When an F atom (bonded to Zr of the surface) of reacted CF2 (split into CHFO (with OH from the slab, on Zr) and F (on Zr)) on monoclinic ZrO$_2$(-111) hydroxylated to 4.5 bridged OH groups/nm² (at a coverage of 0.75/nm²) is calculated with PBEsol ΔSCF on r2SCAN+rVV10 geometries (remark: not checked against measurements; other products may be lower), the F 1s binding energy shift relative to F bonded to C in gas-phase CF$_2$ is -7.04 eV. When a 6-atom In cluster on Mo(110), with half a layer of O in threefold hollows (2×1) (lowest form found, unreacted with the surface) is calculated with r2SCAN+rVV10 (remark: this method missed its lab check; a larger cell may hold a lower, longer shape), the E$_b$ = [n E$_{adatom}$/slab − E$_{cluster}$/slab − (n − 1) E$_{slab}$]/n is 0.12 eV, the reaction energy for cluster(N) → cluster(N−1) + isolated adatom, all adsorbed is 0.24 eV, the E$_b$/n relative to isolated gas-phase atoms (positive = bound) is 2.86 eV, the energy cost of dividing into two surface-bound clusters with 4 and 2 atoms is 0.20 eV and the energy cost of dividing into two surface-bound clusters with 3 and 3 atoms is 0.06 eV. We ran DD-PBE0 on HSE06 geometries on Bi on a lattice site in diamond cubic Si (No. 227) (charge 0, spin 1/2, about Td symmetry, nucleus: Si with 4 Si at 2.36 Å, 3.86 Å from the atom with the most spin, mean of 12 alike) (remark: the cell is far too small for this state) and found that its Voronoi spin population of the atom is 0.009 electrons. We ran HSE06 ΔSCF on r2SCAN+rVV10 geometries on a surface Hf atom (bonded to 4 O and 2 H; 0.8 Å below the adsorbate-free surface's top heavy atom) beside reacted SiHMe3 (split into C3H9Si (on Hf and O) and H (on Hf)) on clean monoclinic HfO$_2$(001) surface (at a coverage of 0.95/nm²) (remark: its lab check passed, but had no case like this; the surface is metastable, as it has a lower form; other products may be lower; less sure for a transition metal in a compound) and found that its ΔBE(Hf 4f7/2) vs. the substrate peak is -0.01 eV. When Zn on Al's site next to interstitial H in α-Al2O3 (R-3c) (net spin 0 μB at charge 0 and 1 μB at charge -1, in a metastable form at charge -1) is calculated with HSE06 (remark: one charge is never the lowest (negative U); such energies were too low in their lab check), the vertical photoionization energy for electron emission from charge state -1 is 5.82 eV and the vertical emission energy for radiative hole capture at charge state -1 is 2.29 eV. When the pre-reactive complex in the gas-phase insertion reaction of SiCl(CH$_3$)$_3$ with SiHCl to give CH$_3$Si(CH$_3$)$_2$SiHCl$_2$ (calculated as a singlet) is calculated with PBE0-D3(BJ)//ωB97X-D3(BJ) (remark: not checked against measurements), the enthalpy change from the free reactants at 298 K is -42.2 kJ mol⁻¹. We ran PBEsol ΔSCF on HSE06 geometries on an O atom (bonded to 1 H at 0.98 Å, 1 Zn at 1.95 Å and 1 Hf at 2.15 Å; bonded to the added H; 0.2 Å into the amorphous HfO2 from the interface) at an O vacancy with added H (charge +3; 1.0 Å into the amorphous HfO2 from the interface) in a stack of amorphous HfO2 on amorphous InGaZn4O7 (remark: atoms' shifts narrowly missed their lab check; one small model of the interface; includes a wider rearrangement of the stack; atoms move off their sites; the passivant doesn't stay bonded at the defect) and found that its O 1s binding energy shift relative to the average inside the defect-free amorphous HfO$_2$ is 1.94 eV, its initial-state O 1s CLS vs. the mean line of the defect-free a-HfO$_2$ interior is 1.45 eV and its core-hole relaxation contribution to the O 1s chemical shift vs. the defect-free a-HfO$_2$ interior average is 0.49 eV. When the dissociation of Rh(cyclo[C(CHCH$_3$)CHCHCHCH])(COD)* into Rh(COD)* and cyclo[C(CHCH$_3$)CHCHCHCH]* on the Rh(211) surface (cod: 1,5-cyclooctadiene) is calculated with r2SCAN+rVV10//rev-vdW-DF2 (remark: this method puts whole depositions too far uphill; a bond is so stretched that an adsorbate may be little more than its pieces; an adsorbate's ring lies on the surface, and has nearly left its metal; the slab's lower magnetic state isn't used), the energy of reaction with all species adsorbed separately is -0.88 eV. When Mn hopping between interstitial positions in BN (No. 216) (path: the lowest for long-range travel, charge +2) is calculated with PBEsol (remark: a change of spin could lower the barrier; not checked against measurements), the migration barrier is 2.88 eV. When an In atom (bonded to 6 O; to 5 O without the defect; 2.69 Å from the defect) at interstitial H (charge -1; as a hydroxyl; nearest metals Zn at 2.5 Å, In at 2.5 Å, In at 2.7 Å, In at 2.8 Å and In at 3.0 Å) in amorphous In-Ga-Zn oxide (In:Ga:Zn = 4:1:1) is calculated with LAK on r2SCAN geometries (remark: such values missed their lab check, which had only other elements; a learned potential made the glass; metals trap two of the electrons, and in HSE06 such forms are almost never as stable as charge +1; includes a lasting rearrangement of the glass), the C_Q(¹¹⁵In) is -159 MHz. When an isolated W adatom on Ru(0001) whose top layer contains Pb at a fraction of 1/4 is calculated with r2SCAN+rVV10 (remark: this method missed its lab check on metal adatoms; the adatom is metastable, as it's lower once it enters or rearranges the surface; the program warned about an electronic state; the slab's magnetism may be an artefact; the added element's arrangement is assumed), the adatom binding energy relative to the free atom (negative = bound) is -6.088 eV. When interstitial C at the coincidence interface of Al-terminated θ-CuAl2(001) with TiN(001) (one impurity atom per 0.72 nm², near-coincidence match of 1:4 surface cells, in-plane rotation 0°, misfit accommodated by straining TiN 0.3% and 0.3%) is calculated with RPBE (remark: the same calculation in r2SCAN missed its lab check; an idealized interface, with no sites tried inside the TiN), the Rice-Wang strengthening energy per solute atom (positive = strengthening, negative = embrittling), solute remaining on the TiN surface is 1.00 eV. We ran LAK with a full core hole on r2SCAN geometries on an O atom (neighbours Ga at 1.89 Å (which has 5 O), Zn at 2.05 Å (4 O), Zn at 2.10 Å (5 O), In at 2.19 Å (4 O)) in amorphous phase of InGaZnO$_4$ (3 K/ps quench) (pristine, quenched model 7, 1 eV broadening, energies calibrated against the measured ZnO peak) (remark: not checked against measurements; a learned potential made the glass) and found that its σ$_{peak}$ (O K-edge absorption, 1st of 2 peaks) is 1.16 Mb and its O K-edge absorption cross section at the 2nd of 2 peaks is 0.52 Mb. We ran r2SCAN+rVV10 on SiH2Cl2 adsorbed on AlN(10-10), with one F on each top Al and one H on each top N (coverage 1.08 per nm², intact) (remark: at best metastable, as a reacted form is lower in r2SCAN+rVV10) and found that its minimum nonbonded Cl(ads)···H(surf) distance is 2.75 angstrom, its largest change in Si-Cl bond length on adsorption is 0.009 angstrom and its largest change in Si-H bond length on adsorption is -0.005 angstrom. We ran HSE06 on interstitial H near the interface of pseudomorphic Ge on Si(001) (7.3 Å from interface 1 into the Ge, q = +1: bonded to 2 Ge, q = -1: bonded to 1 Ge) (remark: one site in one model; a metastable level; a charge may be bound only by the small cell; this method missed its lab check) and found that its vertical CTL (0 → +1) referenced to the Ge VBM is 0.23 eV, its relaxation energy after the vertical transition from charge 0 to +1 is 0.02 eV and its configuration coordinate displacement ΔQ for the +1/0 transition is 0.9 amu^½ Å. We ran r2SCAN+rVV10 on one NH3 molecule in organosilicate glass (SiCOH) with one methyl group to three Si (modelled as Si30C10O55H30) (at one cell's bottleneck, centred 1.11 Å from the nearest atom of the undisturbed glass, closest contact H to H 2.08 Å) (remark: the glass is a bond-switching model; a lower path may be missing; the top is approximate, as no saddle converged) and found that its jump length across the barrier is 2.5 angstrom, its max. net displacement of a matrix atom in the diffusion jump is 1.9 angstrom, its energy barrier for that single jump from its higher-energy side at coarser settings is 0.01 eV and its energy barrier for that single jump from its lower-energy side at coarser settings is 0.55 eV. We ran binary-encounter-Bethe (BEB) theory on G0W0 levels//ωB97X-D3(BJ) on gaseous YF2 (name: yttrium difluoride) (remark: not checked against measurements) and found that its peak total electron-impact ionisation cross-section is 7.14 Å² and its incident electron energy at maximum ionization cross section is 86 eV. When cubic rocksalt (B1) AlN with 25% yttrium substitution on the cation sublattice (fully relaxed, single Al$_{36}$Y$_{12}$N$_{48}$ SQS) is calculated with LDA (remark: the same calculation in r2SCAN+rVV10 missed its lab check), the total energy relative to the wurtzite structure is 86.2 meV per formula unit. When the surface dissociation step CH$_3$CH(CH$_3$)N* + * → CH$_3$CH(CH$_2$)N* + H* on Co/Si-terminated CoSi$_2$(110) is calculated with r2SCAN+rVV10//rev-vdW-DF2 (remark: the same calculation in rev-vdW-DF2 missed its lab check), the activation energy (E$_a$) relative to the adsorbed reactant state is 1.17 eV. When a lone Nb adatom on stepped Ti(0001) at the B step (triangular microfacet) is calculated with transition-state theory on PBEsol (remark: the same calculation in r2SCAN+rVV10 missed its lab check on barriers; the adatom is metastable, as it's lower once it enters or rearranges the surface), the rate constant k(25 °C) per path for descent of the step by hopping is 5.1e-11 s⁻¹, the rate constant k(100 °C) per path for descent of the step by hopping is 1.7e-06 s⁻¹, the rate constant k(250 °C) per path for descent of the step by hopping is 0.24 s⁻¹ and the rate constant k(400 °C) per path for descent of the step by hopping is 170 s⁻¹. We ran HSE06 on an N vacancy with 2 F atoms added near the interface between HfO$_2$ and GaN(0001) (1.5 Å into the GaN from its (0001) gallium-face interface with HfO$_2$ (interface 1)) (remark: one site in one model; the defect moves or rebonds away from this site; includes a wider rearrangement of the stack; not checked against measurements) and found that its passivation energy ΔE$_{pass}$ w.r.t. molecular F$_2$ at E$_F$ − E$_{VBM}$ = E$_g$/2 in GaN (< 0 if exothermic) is -6.76 eV and its passivation reaction energy (negative if exothermic) from 2 HF, releasing H2 (Fermi level at mid-gap of GaN) is -0.95 eV. When InMe3 adsorbed on Ge(110), with one H on each top Ge atom (coverage 0.74 per nm², intact) is calculated with rev-vdW-DF2//r2SCAN+rVV10 (remark: not checked against measurements), the binding energy to the surface (negative if bound) is -0.44 eV. We ran r2SCAN with a full core hole on an O atom (of a hydroxyl; neighbours In at 2.10 Å (which has 5 O), In at 2.20 Å (6 O); H at 1.008 Å; 1.01 Å from the defect) at interstitial H (charge +1; as a hydroxyl; nearest metals Zn at 2.5 Å, In at 2.6 Å, In at 2.7 Å, Zn at 2.9 Å and In at 3.1 Å) in In-Ga-Zn oxide (amorphous, 2:1:2 metal atomic ratio) (broadening width 1 eV, energies corrected to reproduce the experimental peak in ZnO) (remark: not checked against measurements; a learned potential made the glass) and found that its σ$_{peak}$ (O K-edge absorption, 1st of 2 peaks) is 0.76 Mb and its O K-edge absorption cross section at the 2nd of 2 peaks is 1.18 Mb. We ran LC-ωPBE-D3(BJ)/SMD//B3LYP-D4 on the silicon nitride wet-etch step in which aqueous F⁻ with NH$_4$⁺ breaks the Si-N bond of the model cluster Si(NH$_2$)(OH)$_2$-NH$_2$ (3 additional explicit water molecules, 1 M preassociated etchant, alternative associative pathway, not the lowest path found) (remark: this method missed its lab check; ωB97M-V's Si-N barriers are far below those from measured etch rates) and found that its effective activation Gibbs energy at 25 °C (maximum rise above the lowest preceding minimum, reactants included) is 52.0 kJ mol⁻¹. We ran r2SCAN on HSE06 geometries on a defect pair of P replacing N and Li replacing Ga in hexagonal GaN (charge +1, spin 1/2, about C1 symmetry, nucleus: Ga with 3 N at 1.92 to 1.95 Å and 1 P at 2.33 Å, 2.33 Å from the atom with the most spin, mean of 2 alike) (remark: this charge is never the stable one) and found that its e²qQ/h for ⁶⁹Ga is 23.3 MHz and its Voronoi spin population of the atom is 0.027 electrons. When an O atom (of a hydroxyl; neighbours Zn at 1.97 Å (which has 4 O), Zn at 2.09 Å (4 O), Zn at 2.22 Å (5 O); H at 0.993 Å; 0.99 Å from the defect) at interstitial H (charge +1; as a hydroxyl; nearest metals Zn at 2.3 Å, Zn at 2.4 Å, Zn at 2.5 Å, Zn at 2.5 Å and Zn at 2.8 Å) in amorphous In-Zn mixed oxide with a molar In-to-Zn ratio of 1:5 (broadening width 1 eV, energies corrected to reproduce the experimental peak in ZnO) is calculated with r2SCAN with a full core hole (remark: such values missed their lab check; a learned potential made the glass), the rising-edge energy at 0.25 Mb in the O K-edge absorption spectrum is 533.30 eV, the intensity-weighted mean energy of the O K-edge absorption (528–548 eV) is 539.43 eV, the X-ray absorption peak energy E$_p$ (O K edge, 1st of 2 peaks) is 535.8 eV and the hν at the 2nd of 2 O K-edge absorption maxima is 539.0 eV. When a Ga atom (bonded to 4 O and 1 H; to 4 O without the defect; 1.78 Å from the defect) at an O vacancy holding two H (charge +2; as one H on metal and a hydroxyl; the missing O was bonded to 1 In, 1 Ga and 1 Zn; nearest metals Zn at 1.9 Å, Ga at 1.9 Å, In at 2.3 Å, Ga at 3.3 Å and In at 3.7 Å) in amorphous In-Ga-Zn oxide (In:Ga:Zn = 3:2:1) is calculated with LAK on r2SCAN geometries (remark: such values missed their lab check; a learned potential made the glass), the C_Q (e²qQ/h) of ⁷¹Ga is 17.2 MHz. When an O atom (bonded to 2 In and 1 Ga; 3.99 Å from the defect) at an O vacancy holding one H (charge +1; as H on metal; the missing O was bonded to 4 In; nearest metals In at 2.2 Å, In at 2.2 Å, In at 2.5 Å, In at 2.6 Å and Ga at 3.6 Å) in amorphous In-Ga oxide (In:Ga = 2:1) is calculated with r2SCAN (remark: such values missed their lab check; a learned potential made the glass), the C_Q(¹⁷O) is 5.77 MHz and the EFG tensor asymmetry is 0.40. We ran r2SCAN on a Ga atom (with a share of the trapped electrons; neighbours O at 1.84, 1.97 and 1.98 Å; nearest metal Zn at 2.65 Å; 1.62 Å from the defect) at an O vacancy (charge 0; the missing O was bonded to 1 Ga and 3 Zn; nearest metals Zn at 1.6 Å, Ga at 1.6 Å, Zn at 1.8 Å, Ga at 3.0 Å and Zn at 3.0 Å) in amorphous Ga-Zn oxide (Ga:Zn = 1:1) (remark: not checked against measurements; a learned potential made the glass; with the core hole its sign may differ) and found that its initial-state Ga 1s binding energy relative to the average for gallium in the defect-free film is 0.32 eV and its initial-state Ga 1s core-level shift (CLS) from the same atom's binding energy in the pristine structure is 0.10 eV. We ran RPBE//rev-vdW-DF2 on CH$_2$CHCCH adsorbed on the Ir(100) surface (remark: the same calculation in rev-vdW-DF2 missed its lab check) and found that its ΔE$_{ads}$ (negative for stable adsorption) is -3.20 eV and its E$_{form}$ using CH$_4$ gas and H$_2$ gas as references is 3.92 eV. We ran harmonic transition-state theory on r2SCAN+rVV10//rev-vdW-DF2 on the reaction AlCpI2* → AlI2* + (Cp)* on Al/Ir-terminated IrAl(110) (remark: the same calculation in rev-vdW-DF2 missed its lab check on barriers; an adsorbate's ring lies on the surface, and has nearly left its metal; further bonds break past the saddle) and found that its log10(k$_f$/s⁻¹) at 200 °C is 4.1, its log10(k$_f$/s⁻¹) at 300 °C is 5.7 and its log10(k$_f$/s⁻¹) at 400 °C is 6.9. We ran B3LYP-D4/C-PCM on the reaction of HF$_2$⁻ with Si(C$_6$H$_5$)(OH)$_2$-OSiH$_3$ in water that breaks the Si-O bond (cluster model of a low-k film or silane monolayer) (extra explicit waters: 3, etchant: 1 M, mechanism: associative) (remark: this method missed its lab check) and found that its ΔG at 25 °C from the lower to the upper of the two points defining the ωB97M-V barrier is 57.0 kJ mol⁻¹.